DFT results

At the PBEsol on r2SCAN geometries level, interstitial Ge in V2N (space group P-31m) (remark: not checked against measurements) shows a Ge defect formation energy (reference: elemental bulk Ge) of 4.84 eV.
At the ωB97M-V/SMD//B3LYP-D4 with no outer waters level, [MoO(C3H2O4)(OH)(H2O)2] in water (distorted octahedral, doublet, ligand bound by 2 carboxyl O; ligand, in any protonation state: malonate) shows an ε_HOMO of -9.405 eV, a LUMO eigenvalue (state may have diffuse character) of -0.506 eV, a solvation energy ΔE_solv in implicit solvent of -183.6 kJ mol⁻¹ and a dipole moment of 13.90 D.
According to r2SCAN+rVV10, the reaction AsCl3(g) → AsCl2* + Cl* (dissociative adsorption) at neighbouring atoms of two dimers in one row (bare Si and bare Si) on H/Si(001)-(2×1), H-covered everywhere but the reaction site (A = 2.36 nm² per surface cell) has an As-Si internuclear distance across the new bond in the optimized product structure of 2.43 Å and a Cl-Si internuclear distance across the new bond in the optimized product structure of 2.09 Å.
At the rev-vdW-DF2 with HSE06 band edges level, a W atom occupying a Bi lattice site (W_Bi) in BiSbTe3 (space group No. 10) (ordered alloy, elemental reference states for all atomic chemical potentials) (remark: an unsure finite-size correction; not checked against measurements) shows a defect formation energy at mid-gap of 2.28 eV and a preferred defect charge q with the electron chemical potential at mid-gap of 0.00 e.
According to HSE06 hybrid DFT, Mg on Si's site next to a vacancy of C in 4H-SiC (space group P63mc) (in its lowest form at each charge) (remark: not checked against measurements) has a minimum principal component of the elastic dipole tensor for q = 0 (positive = expansive) of 5.4 eV, a middle principal value of the elastic dipole tensor P_ij at q = 0 (positive = expands the crystal) of 5.6 eV and a largest eigenvalue of the defect force-dipole tensor at charge 0 (positive when the defect expands the lattice) of 7.3 eV.
At the rev-vdW-DF2 level, Nb in place of one Si atom 2.7 Å below the Si-terminated IrSi(011) surface (axes b < a < c) (remark: this method missed its lab check on pure metals; a whole plane shifted sideways, so it may depend on the slab's size) shows an E_f(Nb_Si) with respect to solid Nb and Si of 0.76 eV.
At the ωB97M-V with measured sublimation enthalpies level, the reaction Ir(MeCp)(chd)(g) + 9/4 N2H4(g) → Ir(s) + C6H6(g) + 9/2 HCN(g) + 15/4 H2(g) + 3/2 CH4(g) (chd: 1,3-cyclohexadiene) (remark: this method missed its lab check) shows a ΔH_298K for the reaction of 1.89 eV.
At the rev-vdW-DF2 level, Cl elimination from adsorbed SiH2Cl2 to adsorbed SiH2Cl on Si-terminated CoSi2(111) already carrying 9.0 Cl/nm² (in-plane cell area 1.12 nm²) (remark: this method missed its lab check on clean surfaces' barriers; the surface itself rearranges; the layer rearranges into a higher form than its reference, and a lower one may exist; the barrier may be too high, as the path starts above the reactants' lowest state; may include a further rebuilding of the surface) shows an E_a of the reverse step, with the products adsorbed apart as the reference of 1.87 eV.
At the PBEsol on rescaled r2SCAN geometries level, the I interstitial (I_i) in wolfram (space group No. 223) (lowest-energy site, I coordinated by 9 W, host W pushed off lattice sites, relative to I2 gas) (remark: not checked against measurements; the small cell strains the interstitial, raising its energy) shows an E_sol (no ZPE) of 11.12 eV and a heat of solution with the ZPE correction calculated in r2SCAN of 11.15 eV.
According to r2SCAN-D4//ωB97X-D3(BJ), the gas-phase abstraction Ru(cod)(CO)3 + CH3 → Ru(cyclo[CH2CH2CHCHCH2CHCHCH])(CO)3 + CH4 (cod: 1,5-cyclooctadiene) (remark: the same calculation in ωB97M-V missed its lab check on activation energies) has a Δ‡H at 298 K (doublet PES, referenced to separated reactants) of 12.9 kJ mol⁻¹.
At the r2SCAN with half a core hole level, an O atom (neighbours Ga at 1.81 Å (which has 4 O), Ga at 1.85 Å (4 O), Zn at 1.96 Å (4 O)) in low-density a-InGaZnO4 (ρ = 4.75 g/cm³) (quenched structure 5, no defects, broadening of 1 eV, energy axis shifted so the ZnO peak matches experiment) (remark: not checked against measurements; a learned potential made the glass) shows a X-ray absorption cross-section σ at O K-edge peak 1 of 2 of 1.12 Mb and an absolute height of the 2nd of 2 peaks in the oxygen K-edge absorption spectrum of 1.23 Mb.
At the transition-state theory on r2SCAN+rVV10 level, the reaction O-Zr(OMe)3* + H2O → O-Zr(OH)(OMe)2* + MeOH (co-reactant's ligand exchange; following O-H* + Zr(OMe)4 → O-Zr(OMe)3* + MeOH; the grafted Zr is bonded to two O of the surface) on hydroxylated monoclinic-phase ZrO2(-111) at 4.5 bridging OH per nm² (in-plane supercell area of 1.33 nm²) (remark: this method missed its lab check on barriers; a higher saddle may lie on the way; the barrier may be largely the molecule's release from another site; the products lie above the transition state) shows a log_10 r for barrier crossing from the gas phase (r in s⁻¹ per unoccupied site, p = 1 Torr, T = 300 °C) of 4.4, a log_10 r for barrier crossing from the gas phase (r in s⁻¹ per unoccupied site, p = 1 Torr, T = 400 °C) of 4.1, a log10 of the rate constant (s⁻¹) for reaction from the adsorbed state at 100 °C of 2.1, a log10 of the rate constant (s⁻¹) for reaction from the adsorbed state at 200 °C of 4.3, a log10 of the rate constant (s⁻¹) for reaction from the adsorbed state at 300 °C of 5.7 and a log10 of the rate constant (s⁻¹) for reaction from the adsorbed state at 400 °C of 6.7.
According to rev-vdW-DF2, the band of the bend of OH bonded to Si (mixed with the Si-O stretch of OH bonded to Si; motion of the slab's own bonds; one mode per cell) at the reacting site before the step O-H* + Si(nPr)Cl3 → O-SiCl3* + C3H8 on (101)-oriented alpha-cristobalite SiO2 with 4.9 Q3 Si-OH surface sites per nm² (in-plane cell area of 1.6 nm²) (remark: not checked against measurements) has an infrared intensity per cell for polarization perpendicular to the surface of 11 km/mol.
At the LAK on r2SCAN geometries level, Al-doped cubic ZnS (F-43m) with 3.12% of the Zn sites substituted (8.0×10²⁰ cm⁻³) (periodic charge-neutral doping, pristine r2SCAN lattice constants, SOC not included) (remark: not checked against measurements; the sampled k-points may miss some valleys) shows an ε_F − ε_c for the undoped host with a jellium background at matched electron concentration of 0.922 eV.
At the PBEsol ΔSCF on r2SCAN+rVV10 geometries level, a Cl atom (bonded to Si, and to Hf of the surface; one of 2 alike) of intact adsorbed SiMeCl3 on amorphous HfO2 surface at a coverage of 6.7 OH per nm² (adsorbed at a surface density of 0.84 × 10¹⁴ per cm²) (remark: its lab check passed, but had no case like this; one small patch, and a learned potential made the glass; at best metastable, as a reacted form is lower; a bond of the surface opens) shows a BE(Cl 2p3/2) relative to E_vac of the surface prior to adsorption (single-line experimental calibration) of 203.40 eV.
At the r2SCAN+rVV10 level, vacancy-compensated Be-doped Pca2₁ Hf0.5Zr0.5O2, Be on 3.12% of cation sites and vacancies on 1.56% of O sites ((001) film, -2% biaxial strain, one Zr16Hf15BeO63 SQS) shows an average anion off-centering along the polar direction, relative to the fluorite sites of 0.251 Å.